compound; system; functional; remark; result
HCl-mediated Ga–O bond scission in the Ga2O3 model cluster GaF2(H2O)-OGa(OH)2(H2O) in water; 1 M pre-complexed etchant, +3 explicit H2O, new metal-ligand bond forms first; PBE0-D3(BJ)/SMD//B3LYP-D4; "this method missed its lab check; the change with temperature is unreliable; the metal has fewer neighbors than in many solids, so may react far more easily than its film; the metal may hold too few waters; ωB97M-V's barriers on metals are below measured ones; forms with a further bridge, which can be much lower, were left out"; decadic logarithm of the Eyring–Polanyi rate per bond in s⁻¹ at 80 °C with the pre-formed etchant complex at 1 mol dm⁻³ 8.3
wet-etch step in which water, helped by NH3, breaks the Si-Si bond of SiH(OH)-Si on an edge of a ten-atom silicon cluster terminated by H (cluster model of the (100) Si face); 1 M etchant, +3 explicit H2O, direct reaction, no adduct formed; ωB97M-V/C-PCM//B3LYP-D4; "this method missed its lab check; the change with temperature is unreliable"; log10 of the Eyring rate constant per bond (s⁻¹) at 80 °C and 1 M etchant 3.3
aqueous cleavage of the Si-O bond of SiH2(SiH3)-OH (a cluster model of silicon) by F⁻; with 3 extra explicit water molecules and 1 M etchant, via an associative route; r²SCAN-D4/SMD//B3LYP-D4; "this method missed its lab check; the change with temperature is unreliable; rough, as its top isn't a saddle"; log10 of the Eyring rate constant per bond (s⁻¹) at 80 °C and 1 M etchant -0.6
aqueous cleavage of the Si-O bond of Si-OH at a corner of the cube Si8O12, whose other corners bear H (a cluster model of SiO2) by HF; with 3 extra explicit water molecules and 1 M etchant, via an associative route; ωB97M-V/C-PCM//B3LYP-D4; "this method missed its lab check; the change with temperature is unreliable"; log10 of the Eyring rate constant per bond (s⁻¹) at 80 °C and 1 M etchant -0.3
H3PO4-mediated Ga–P bond scission in the GaP model cluster Ga(OH)2(H2O)-PH2 in water; 2 additional explicit waters, etchant concentration 1 mol/L, via initial coordination of the entering group to the metal; LC-ωPBE-D3(BJ)/SMD//B3LYP-D4; "this method missed its lab check; the change with temperature is unreliable; the metal has fewer neighbors than in many solids, so may react far more easily than its film; the metal may hold too few waters; ωB97M-V's barriers on metals are below measured ones"; "log10 of the Eyring rate constant per bond (s⁻¹) at 80 °C and 1 M etchant 5.2; log10 of the Eyring rate constant per bond (s⁻¹) at 160 °C and 1 M etchant 6.6"
hydrolysis of the Si–Si bond in the SiGe cluster model SiF3-Si(SiH3)(GeH3)2 in aqueous solution; extra explicit H2O: 3, medium: pure water, mechanism: associative; PBE0-D3(BJ)/SMD//B3LYP-D4; "this method missed its lab check; the change with temperature is unreliable"; "lg(k/s⁻¹) per bond from Eyring theory in pure H2O at 80 °C 1.0; lg(k/s⁻¹) per bond from Eyring theory in pure H2O at 160 °C 1.6"
Si(CH2CH2CF3)(CH3)2-OSiH3 cluster (model of a silylated oxide or low-k film) undergoing Si-O bond scission by water with H3PO4 assistance in aqueous solution; 1 M etchant, +3 explicit H2O, direct reaction, no adduct formed; r²SCAN-D4/SMD//B3LYP-D4; "this method missed its lab check; the change with temperature is unreliable"; "log10 of the Eyring rate constant per bond (s⁻¹) at 80 °C and 1 M etchant -4.4; log10 of the Eyring rate constant per bond (s⁻¹) at 160 °C and 1 M etchant -3.3"
acid hydrolysis of the Sn–O bond in the SnO2 cluster model Sn(OH)2F-OSn(OH)3 by aqueous H3O⁺; extra explicit H2O: 3, etchant: 1 mol/L, reaction type: hydrolysis; ωB97M-V/C-PCM//B3LYP-D4; "this method missed its lab check; the change with temperature is unreliable; the metal has fewer neighbors than in many solids, so may react far more easily than its film; the metal may hold too few waters; ωB97M-V's barriers on metals are below measured ones; forms with a further bridge, which can be much lower, were left out"; "log10 of the Eyring rate constant per bond (s⁻¹) at 80 °C and 1 M etchant 4.9; log10 of the Eyring rate constant per bond (s⁻¹) at 160 °C and 1 M etchant 6.3"
reaction of the F⁻ anion with Si(OH)2F–OSi(OH)3 (model compound for SiO2) that cleaves the Si–O linkage in water; with 4 extra explicit water molecules and 1 M etchant, via an associative route; ωB97M-V/C-PCM//B3LYP-D4; "this method missed its lab check; the change with temperature is unreliable"; log10 of the Eyring rate constant per bond (s⁻¹) at 80 °C and 1 M etchant 3.9
Ge-O bond breaking in the cluster Ge(GeH3)2(OH)-OGeH3, modelling the native oxide of germanium, by H3PO4 in aqueous solution; with 3 extra explicit water molecules and 1 M etchant, via an associative route; PBE0-D3(BJ)/SMD//B3LYP-D4; "this method missed its lab check; the change with temperature is unreliable"; "log10 of the Eyring rate constant per bond (s⁻¹) at 80 °C and 1 M etchant 5.7; log10 of the Eyring rate constant per bond (s⁻¹) at 160 °C and 1 M etchant 5.0"
aqueous-phase hydrolysis of the Si-O linkage by water in the Si(OH)2F-OSiH3 cluster representing SiO2; extra explicit H2O: 4, medium: pure water, mechanism: associative; LC-ωPBE-D3(BJ)/SMD//B3LYP-D4; "this method missed its lab check; the change with temperature is unreliable"; "lg(k/s⁻¹) per bond from Eyring theory in pure H2O at 80 °C 2.8; lg(k/s⁻¹) per bond from Eyring theory in pure H2O at 160 °C 2.6"
acid hydrolysis of the Mo–O bond in the MoO3 cluster model MoO2(OH)-OMoO2OH by aqueous H3O⁺; extra explicit H2O: 6, etchant: 1 mol/L, reaction type: hydrolysis; PBE0-D3(BJ)/SMD//B3LYP-D4; "this method missed its lab check; the change with temperature is unreliable; the metal has fewer neighbors than in many solids, so may react far more easily than its film; the metal may hold too few waters; ωB97M-V's barriers on metals are below measured ones; forms with a further bridge, which can be much lower, were left out"; "log10 of the Eyring rate constant per bond (s⁻¹) at 80 °C and 1 M etchant 3.4; log10 of the Eyring rate constant per bond (s⁻¹) at 160 °C and 1 M etchant 3.2"
Si–Si bond cleavage in the silicon cluster model SiH3-SiH3 by HF in water; with 4 extra explicit water molecules and 1 M etchant, via an associative route; r²SCAN-D4/SMD//B3LYP-D4; "this method missed its lab check; the change with temperature is unreliable; a structure keeps a stray imaginary mode"; log10 of the Eyring rate constant per bond (s⁻¹) at 80 °C and 1 M etchant -2.7
the aqueous cleavage of the Ge-Ge bond of GeH-Ge at a corner of a ten-atom cage cut from germanium and capped with H, as on a (111) face (a cluster model of germanium) by water; 3 further explicit waters, in pure water, direct path with no adduct; PBE0-D3(BJ)/SMD//B3LYP-D4; "this method missed its lab check; the change with temperature is unreliable; rough, as its top isn't a saddle; ωB97M-V's barriers for Ge and SiGe are far above those from measured etch rates"; "lg(k/s⁻¹) per bond from Eyring theory in pure H2O at 80 °C -13.4; lg(k/s⁻¹) per bond from Eyring theory in pure H2O at 160 °C -10.0"
aqueous oxidation of an edge SiHF-Si linkage in an H-terminated 10-atom Si cluster that represents the (100) surface, by H2O2 in the presence of HCl; 3 extra waters included explicitly, relative to the preassociated etchant at 1 M, single-step oxidation path; PBE0-D3(BJ)/SMD//B3LYP-D4; "this method missed its lab check; the change with temperature is unreliable"; decadic logarithm of the Eyring–Polanyi rate per bond in s⁻¹ at 80 °C with the pre-formed etchant complex at 1 mol dm⁻³ -1.1
the aqueous cleavage of the Si-O bond of Si(C(CH3)3)(OH)2-OSiH3 (a cluster model of a low-k film or a silane's monolayer) by water; 3 further explicit waters, in pure water, associative path; PBE0-D3(BJ)/SMD//B3LYP-D4; "this method missed its lab check; the change with temperature is unreliable"; "lg(k/s⁻¹) per bond from Eyring theory in pure H2O at 80 °C -5.8; lg(k/s⁻¹) per bond from Eyring theory in pure H2O at 160 °C -4.2"
H3PO4-mediated aqueous Si–O bond hydrolysis in the Si(OH)3-OSi(NH2)3 cluster model of SiO_xN_y; with 3 extra explicit water molecules and 1 M etchant, via an associative route; PBE0-D3(BJ)/SMD//B3LYP-D4; "this method missed its lab check; the change with temperature is unreliable"; "log10 of the Eyring rate constant per bond (s⁻¹) at 80 °C and 1 M etchant -0.7; log10 of the Eyring rate constant per bond (s⁻¹) at 160 °C and 1 M etchant 1.7"
the aqueous oxidation of the Ge-H bond of GeH3-H by H2O2 with HCl; 3 further explicit waters, etchant at 1 mol/L, its parts already together, one-step oxidation; r²SCAN-D4/SMD//B3LYP-D4; "this method missed its lab check; the change with temperature is unreliable; B3LYP-D4 and ωB97M-V disagree, so the saddle may be misplaced; ωB97M-V's barriers for Ge and SiGe are far above those from measured etch rates"; decadic logarithm of the Eyring–Polanyi rate per bond in s⁻¹ at 80 °C with the pre-formed etchant complex at 1 mol dm⁻³ 0.4
the aqueous cleavage of the Si-O bond of Si(OH)2-O in the ring Si(OH)2O(SiH2O) (a cluster model of strained SiO2) by HO2⁻ (keeping its O-O bond); 3 further explicit waters, etchant at 1 mol/L, associative path; LC-ωPBE-D3(BJ)/SMD//B3LYP-D4; "this method missed its lab check; the change with temperature is unreliable; another of the molecules may react from a side branch more easily"; log10 of the Eyring rate constant per bond (s⁻¹) at 80 °C and 1 M etchant 7.5
the aqueous cleavage of the Si-Si bond of Si(OH)3-Si(SiH3)2GeH3 (a cluster model of SiGe) by OH⁻; 3 further explicit waters, etchant at 1 mol/L, associative path; ωB97M-V/C-PCM//B3LYP-D4; "this method missed its lab check; the change with temperature is unreliable"; log10 of the Eyring rate constant per bond (s⁻¹) at 80 °C and 1 M etchant 5.2
breaking of the Zr-O bond by HCl(aq) in zirconium silicate modeled as the cluster ZrF3-OSi(OH)3; 1 M pre-complexed etchant, +3 explicit H2O, new metal-ligand bond forms first; ωB97M-V/C-PCM//B3LYP-D4; "this method missed its lab check; the change with temperature is unreliable; the metal has fewer neighbors than in many solids, so may react far more easily than its film; the metal may hold too few waters; ωB97M-V's barriers on metals are below measured ones; forms with a further bridge, which can be much lower, were left out"; decadic logarithm of the Eyring–Polanyi rate per bond in s⁻¹ at 80 °C with the pre-formed etchant complex at 1 mol dm⁻³ 7.1
Si-N bond scission by aqueous HF in Si(NHSiH3)2(NH2)-NHSiH3 (a model cluster for Si3N4); with 3 extra explicit water molecules and 1 M etchant, via an associative route; r²SCAN-D4/SMD//B3LYP-D4; "this method missed its lab check; probably overstates the barrier, as another protonated group would leave first; ωB97M-V's Si-N barriers are far below those from measured etch rates"; log10 of the Eyring rate constant per bond (s⁻¹) at 25 °C and 1 M etchant 1.6
Ge–N bond cleavage in GeF3-NHGe(OH)3 (a cluster model of an oxidized germanium nitride surface) by HF2⁻ in aqueous solution; with 3 extra explicit water molecules and 1 M etchant, via an associative route; PBE0-D3(BJ)/SMD//B3LYP-D4; "this method missed its lab check; the change with temperature is unreliable"; log10 of the Eyring rate constant per bond (s⁻¹) at 80 °C and 1 M etchant 5.8
wet-etch step in which aqueous OH⁻ with N(CH3)4⁺ cleaves the Ge-Ge bond of GeH(OH)2-GeH3 (cluster model of Ge); associative reaction path, 1 M etchant as a preformed complex, 3 added explicit waters; r²SCAN-D4/SMD//B3LYP-D4; "this method missed its lab check; the change with temperature is unreliable; ωB97M-V's barriers for Ge and SiGe are far above those from measured etch rates"; decadic logarithm of the Eyring–Polanyi rate per bond in s⁻¹ at 80 °C with the pre-formed etchant complex at 1 mol dm⁻³ 3.0
aqueous cleavage of the Si-O bond of Si(OSiH3)2(O⁻)-OSiH3 (a cluster model of SiO2 in an alkali) by water; extra explicit H2O: 3, medium: pure water, mechanism: associative; LC-ωPBE-D3(BJ)/SMD//B3LYP-D4; "this method missed its lab check; the change with temperature is unreliable"; "lg(k/s⁻¹) per bond from Eyring theory in pure H2O at 80 °C 1.4; lg(k/s⁻¹) per bond from Eyring theory in pure H2O at 160 °C 3.2"
F⁻-induced Si–O bond scission of Si(OH)3-OH in water; with 2 extra explicit water molecules and 1 M etchant, via an associative route; PBE0-D3(BJ)/SMD//B3LYP-D4; "this method missed its lab check; the change with temperature is unreliable"; log10 of the Eyring rate constant per bond (s⁻¹) at 80 °C and 1 M etchant 2.3
rupture of the Si–N linkage upon OH⁻ attack on Si(OH)3–NHSiH3 (a molecular model of silicon nitride) in aqueous media; 1 further explicit water, etchant at 1 mol/L, associative path; LC-ωPBE-D3(BJ)/SMD//B3LYP-D4; "this method missed its lab check; the change with temperature is unreliable; with so few waters the barrier may be far off; ωB97M-V's Si-N barriers are far below those from measured etch rates"; log10 of the Eyring rate constant per bond (s⁻¹) at 80 °C and 1 M etchant 4.9
hydrolysis of the Si-P bond of Si(OH)3-PH2 (a cluster model of phosphorus-doped silicon) in aqueous solution; extra explicit H2O: 3, medium: pure water, mechanism: associative; ωB97M-V/C-PCM//B3LYP-D4; "this method missed its lab check; the change with temperature is unreliable"; "lg(k/s⁻¹) per bond from Eyring theory in pure H2O at 80 °C -2.5; lg(k/s⁻¹) per bond from Eyring theory in pure H2O at 160 °C -1.5"
breaking of the Nb-O bond in a cluster model of Nb2O5, NbO(OH)2-ONbO(OH)2, on reaction with OH⁻ in the aqueous phase; extra explicit H2O: 3, etchant: 1 mol/L, reaction type: hydrolysis; PBE0-D3(BJ)/SMD//B3LYP-D4; "this method missed its lab check; the change with temperature is unreliable; rough, as its top isn't a saddle; the metal has fewer neighbors than in many solids, so may react far more easily than its film; the metal may hold too few waters; ωB97M-V's barriers on metals are below measured ones; forms with a further bridge, which can be much lower, were left out"; log10 of the Eyring rate constant per bond (s⁻¹) at 80 °C and 1 M etchant 8.2
the aqueous oxidation of the Si-As bond of SiH2(OH)-AsH2 (a cluster model of arsenic-doped silicon) by H2O2 with NH3; 3 further explicit waters, etchant at 1 mol/L, its parts already together, multistep oxidation; ωB97M-V/C-PCM//B3LYP-D4; "this method missed its lab check; the change with temperature is unreliable"; decadic logarithm of the Eyring–Polanyi rate per bond in s⁻¹ at 80 °C with the pre-formed etchant complex at 1 mol dm⁻³ 2.8
the aqueous cleavage of the Si-O bond of Si(OH)3-OH by acid hydrolysis with H3O⁺; 1 further explicit water, etchant at 1 mol/L, associative path; PBE0-D3(BJ)/SMD//B3LYP-D4; "this method missed its lab check; the change with temperature is unreliable; with so few waters the barrier may be far off"; "log10 of the Eyring rate constant per bond (s⁻¹) at 80 °C and 1 M etchant 2.7; log10 of the Eyring rate constant per bond (s⁻¹) at 160 °C and 1 M etchant 3.2"
aqueous Ge(OH)3-OSiH3 + HF reaction (Ge–O cleavage, SiGe oxide cluster model); with 2 extra explicit water molecules and 1 M etchant, via an associative route; PBE0-D3(BJ)/SMD//B3LYP-D4; "this method missed its lab check; the change with temperature is unreliable"; log10 of the Eyring rate constant per bond (s⁻¹) at 80 °C and 1 M etchant 5.8